DFT results

formula	space group	theory	result
Cu2Y2Zn15	R-3m	DFT-r2SCAN	partial DOS of Y 4d states at EF per eV and Y atom 1.10; partial DOS of Cu 3d states at EF per eV and Cu atom 0.081; partial DOS of Zn 3d states at EF per eV and Zn atom 0.009
Ba2Ga3MgZn4	P-4m2	DFT-r2SCAN	partial DOS of Ba 5d states at EF per eV and Ba atom 0.70; partial DOS of Zn 3d states at EF per eV and Zn atom 0.012; partial DOS of Ga 4s states at EF per eV and Ga atom 0.027; partial DOS of Ga 4p states at EF per eV and Ga atom 0.63
CaNi6Sb4	P-6m2	DFT-r2SCAN	partial DOS of Ca 3d states at EF per eV and Ca atom 0.24; partial DOS of Ni 3d states at EF per eV and Ni atom 0.51; partial DOS of Sb 5s states at EF per eV and Sb atom 0.042; partial DOS of Sb 5p states at EF per eV and Sb atom 0.31
PaCuSi	P63/mmc	DFT-r2SCAN	partial DOS of Pa 6d states at EF per eV and Pa atom 0.22; partial DOS of Pa 5f states at EF per eV and Pa atom 0.92; partial DOS of Cu 3d states at EF per eV and Cu atom 0.046; partial DOS of Si 3p states at EF per eV and Si atom 0.030
BaPdPtSn2	I-4m2	DFT-r2SCAN	partial DOS of Ba 5d states at EF per eV and Ba atom 0.60; partial DOS of Pd 4d states at EF per eV and Pd atom 0.31; partial DOS of Pt 5d states at EF per eV and Pt atom 0.39; partial DOS of Sn 5s states at EF per eV and Sn atom 0.064; partial DOS of Sn 5p states at EF per eV and Sn atom 0.61
Al2FeNiRh2Ti2	P-4m2	DFT-r2SCAN	partial DOS of Ti 3d states at EF per eV and Ti atom 0.46; partial DOS of Fe 3d states at EF per eV and Fe atom 0.55; partial DOS of Ni 3d states at EF per eV and Ni atom 0.72; partial DOS of Rh 4d states at EF per eV and Rh atom 0.39; partial DOS of Al 3p states at EF per eV and Al atom 0.25
La2Sb4Zn	P-4m2	r²SCAN+rVV10	partial DOS of La 5d states at EF per eV and La atom 0.19; partial DOS of La 4f states at EF per eV and La atom 0.096; partial DOS of Zn 3d states at EF per eV and Zn atom 0.014; partial DOS of Sb 5s states at EF per eV and Sb atom 0.025; partial DOS of Sb 5p states at EF per eV and Sb atom 0.45
CdCr4CuSe8	F-43m	DFT-r2SCAN	partial DOS of Cu 3d states at EF per eV and Cu atom 0.57; partial DOS of Cd 4d states at EF per eV and Cd atom 0.019; partial DOS of Cr 3d states at EF per eV and Cr atom 0.20; partial DOS of Se 4p states at EF per eV and Se atom 0.40
B8Sc3Zr	P6/mmm	DFT-r2SCAN	partial DOS of Sc 3d states at EF per eV and Sc atom 0.53; partial DOS of Zr 4d states at EF per eV and Zr atom 0.31; partial DOS of B 2p states at EF per eV and B atom 0.10
Zr2Zn2InGa	P-6m2	DFT-r2SCAN	partial DOS of Zr 4d states at EF per eV and Zr atom 0.84; partial DOS of Zn 3d states at EF per eV and Zn atom 0.013; partial DOS of In 5s states at EF per eV and In atom 0.006; partial DOS of In 5p states at EF per eV and In atom 0.089; partial DOS of Ga 4s states at EF per eV and Ga atom 0.008; partial DOS of Ga 4p states at EF per eV and Ga atom 0.15
AgLa4SSe2	P2/m	r²SCAN+rVV10	partial DOS of Ag 4d states at EF per eV and Ag atom 0.047; partial DOS of La 5d states at EF per eV and La atom 1.08; partial DOS of La 4f states at EF per eV and La atom 0.14; partial DOS of Se 4p states at EF per eV and Se atom 0.11; partial DOS of S 3p states at EF per eV and S atom 0.058
NdRh2Si2	I4/mmm	DFT-r2SCAN	partial DOS of Nd 5d states at EF per eV and Nd atom 0.79; partial DOS of Rh 4d states at EF per eV and Rh atom 0.45; partial DOS of Si 3p states at EF per eV and Si atom 0.28
C2CoGd	Amm2	DFT-r2SCAN	partial DOS of Gd 5d states at EF per eV and Gd atom 0.23; partial DOS of Gd 4f states at EF per eV and Gd atom 0.023; partial DOS of Co 3d states at EF per eV and Co atom 0.72; partial DOS of C 2p states at EF per eV and C atom 0.12
BaAg2SbCl8	P-1	r²SCAN+rVV10	partial DOS of Ag 4d states at EF per eV and Ag atom 0.35; partial DOS of Ba 5d states at EF per eV and Ba atom 0.034; partial DOS of Sb 5s states at EF per eV and Sb atom 0.52; partial DOS of Sb 5p states at EF per eV and Sb atom 0.020; partial DOS of Cl 3p states at EF per eV and Cl atom 0.25
Ru5Sc4Zr	P4/mmm	DFT-r2SCAN	partial DOS of Sc 3d states at EF per eV and Sc atom 0.38; partial DOS of Zr 4d states at EF per eV and Zr atom 0.33; partial DOS of Ru 4d states at EF per eV and Ru atom 0.51
GaLu6Ni2	Immm	DFT-r2SCAN	partial DOS of Lu 5d states at EF per eV and Lu atom 0.71; partial DOS of Lu 4f states at EF per eV and Lu atom 0.002; partial DOS of Ni 3d states at EF per eV and Ni atom 0.36; partial DOS of Ga 4s states at EF per eV and Ga atom 0.022; partial DOS of Ga 4p states at EF per eV and Ga atom 0.24
Co3P4Y2	P-4m2	DFT-r2SCAN	partial DOS of Y 4d states at EF per eV and Y atom 0.32; partial DOS of Co 3d states at EF per eV and Co atom 0.55; partial DOS of P 3p states at EF per eV and P atom 0.17
AsB2Nb3	P6_3/mmc	DFT-r2SCAN	partial DOS of Nb 4d states at EF per eV and Nb atom 0.30; partial DOS of B 2p states at EF per eV and B atom 0.11; partial DOS of As 4s states at EF per eV and As atom 0.013; partial DOS of As 4p states at EF per eV and As atom 0.16
Sr2AuGa4Al3	P-4m2	DFT-r2SCAN	partial DOS of Sr 4d states at EF per eV and Sr atom 0.24; partial DOS of Au 5d states at EF per eV and Au atom 0.11; partial DOS of Ga 4s states at EF per eV and Ga atom 0.039; partial DOS of Ga 4p states at EF per eV and Ga atom 0.29; partial DOS of Al 3p states at EF per eV and Al atom 0.18
Se2SrTe	Pm	r²SCAN+rVV10	partial DOS of Sr 4d states at EF per eV and Sr atom 0.036; partial DOS of Te 5s states at EF per eV and Te atom 0.031; partial DOS of Te 5p states at EF per eV and Te atom 0.38; partial DOS of Se 4p states at EF per eV and Se atom 0.14
P3Pd7Sr2Zn	I-4m2	DFT-r2SCAN	partial DOS of Sr 4d states at EF per eV and Sr atom 0.21; partial DOS of Pd 4d states at EF per eV and Pd atom 0.35; partial DOS of Zn 3d states at EF per eV and Zn atom 0.005; partial DOS of P 3p states at EF per eV and P atom 0.52
Bi6CaLa	P4/mmm	r²SCAN+rVV10	partial DOS of Ca 3d states at EF per eV and Ca atom 0.19; partial DOS of La 5d states at EF per eV and La atom 0.43; partial DOS of La 4f states at EF per eV and La atom 0.19; partial DOS of Bi 6s states at EF per eV and Bi atom 0.031; partial DOS of Bi 6p states at EF per eV and Bi atom 0.45
CrO4Pd	I4_1md	DFT-r2SCAN	partial DOS of Pd 4d states at EF per eV and Pd atom 0.10; partial DOS of Cr 3d states at EF per eV and Cr atom 0.46; partial DOS of O 2p states at EF per eV and O atom 0.16
SnSr2Zn2	C2/m	DFT-r2SCAN	partial DOS of Sr 4d states at EF per eV and Sr atom 0.42; partial DOS of Zn 3d states at EF per eV and Zn atom 0.004; partial DOS of Sn 5s states at EF per eV and Sn atom 0.013; partial DOS of Sn 5p states at EF per eV and Sn atom 0.23